First-principles data

| formula | symmetry | theory | result |
|---|---|---|---|
| LaMg2AsS5 | P-1 | r²SCAN+rVV10 | mean atomic volume 22 A^3/atom |
| BiGaO3 | Pnma, orthorhombic | r2SCAN meta-GGA | total magnetic moment per atom 0.0 μB/atom |
| YCu2O4 | C2/c | r²SCAN+U | largest local moment 0.64 μ_B; net magnetization 0.00 T; energy of the lowest non-ferromagnetic order relative to the ferromagnetic state -2.1 meV per magnetic atom |
| Cu2ZnO4 | I41/a, tetragonal | r²SCAN+U | shear modulus G 56 GPa; Young's modulus E 149 GPa |
| TlFeO(CO3) | P21/c, monoclinic | r²SCAN+U | mean atomic volume 13 A^3/atom |
| Ca2TaTe4 | P1, triclinic | r2SCAN meta-GGA | total magnetic moment per atom 0.0 μB/atom |
| Sc2MoFe3 | P63/mmc, hexagonal | r2SCAN meta-GGA | volumetric mass density 6.36 g cm⁻³; energy relative to the most stable decomposition products 78 meV per atom; cohesive energy Ec 4.66 eV/atom; electronic density of states at the Fermi level N(EF) 0.86 per eV per atom |
| AgSbO2(OH)2 | P21/c, monoclinic | r²SCAN+rVV10 | volumetric mass density 5.86 g cm⁻³; energy relative to the most stable decomposition products 23 meV per atom; cohesive energy Ec 3.88 eV/atom |